Calculated properties

Pb4Zn2Se3Te3 [Cm], at 1.5 GPa by DFT (PBEsol) -> mean atomic volume 28 Å³/atom